{"formula": "MgCoO3", "sg": "P-1, No. 2", "xc": "r2SCAN+U", "highest spin moment in any atom-centred sphere [μ_B]": 0.93}
{"formula": "V3O2F6", "sg": "P-1, No. 2", "xc": "r2SCAN+U", "highest spin moment in any atom-centred sphere [μ_B]": 1.49}
{"formula": "Y2CoIr", "sg": "Fm-3m", "xc": "r2SCAN", "highest spin moment in any atom-centred sphere [μ_B]": 1.53}
{"formula": "CrRhPt4", "sg": "Fddd, No. 70", "xc": "r2SCAN", "highest spin moment in any atom-centred sphere [μ_B]": 3.02}
{"formula": "Ti2NiPd9", "sg": "P4/mmm, No. 123", "xc": "r2SCAN", "highest spin moment in any atom-centred sphere [μ_B]": 1.28}
{"formula": "Pd2O2F3", "sg": "C2/c, No. 15", "xc": "r2SCAN", "highest spin moment in any atom-centred sphere [μ_B]": 0.30}
{"formula": "FeSnSbO6", "sg": "P42nm", "xc": "r2SCAN+U", "highest spin moment in any atom-centred sphere [μ_B]": 4.06, "energy of the lowest competing magnetic order relative to the lowest altermagnetic order [meV per magnetic atom]": -8.4}
{"formula": "GdYFe2O6", "sg": "Pmc21, No. 26", "xc": "r2SCAN+U", "highest spin moment in any atom-centred sphere [μ_B]": 6.85, "avg. spin splitting (VBM − 1 eV to VBM) [eV]": 0.019, "splitting between spin-up and spin-down bands averaged over the bottom 1 eV of empty states [eV]": 0.007, "energy of the lowest competing magnetic order relative to the lowest altermagnetic order [meV per magnetic atom]": 0.3}
{"formula": "Sr3Mn2Sn7", "sg": "Cmmm, No. 65", "xc": "r2SCAN", "highest spin moment in any atom-centred sphere [μ_B]": 3.83}
{"formula": "La3Co2Cu4", "sg": "C2/m", "xc": "r2SCAN", "highest spin moment in any atom-centred sphere [μ_B]": 1.49}
{"formula": "CePaO4", "sg": "R-3m, No. 166", "xc": "r2SCAN", "highest spin moment in any atom-centred sphere [μ_B]": 0.88}
{"formula": "ScV2Pd9", "sg": "P4/mmm, No. 123", "xc": "r2SCAN", "highest spin moment in any atom-centred sphere [μ_B]": 1.72}